NaSrSnNbO6 (No. 216) by r²SCAN+rVV10 -> calculated band gap 3.96 eV
ZnIrB4C16N16 (No. 12), (10-1) surface by r²SCAN+rVV10 -> surface energy 0.24 J/m2
BaNi12B6 (No. 166) by r2SCAN -> calculated band gap 0.00 eV
Ca2Pt7InAs3 (No. 119) by r2SCAN -> formation energy -0.79 eV/atom
Sn5(BF4)F9 (P21/c), (100) surface by HSE06, as a correction to r²SCAN+rVV10 -> ionisation energy by HSE06 7.60 eV, electron affinity by HSE06 at the most stable face 2.68 eV
BaZn2O3 (Immm) by DD-RSH-CAM with spin-orbit coupling -> calculated band gap 4.41 eV
Re2Al (No. 139), (001) surface by r2SCAN -> work function 4.15 eV
Au8Sn3 (No. 12) by r²SCAN+rVV10 (remark: with most of the surface rearranged) -> elongation of the equilibrium shape 1.11, flatness of the equilibrium shape 1.12, share of the equilibrium shape on its main form of face 20 %, mean surface energy of the equilibrium shape 0.808 J/m², formation energy of a 5 nm particle 0.109 eV per atom, sphericity of the equilibrium shape 0.94